DFT results

Formula	Symmetry	System	Functional	Calculated band gap Eg [eV]
Ba8 Ga16 O41 Sr8	P1, No. 1	no spin	r2SCAN	3.56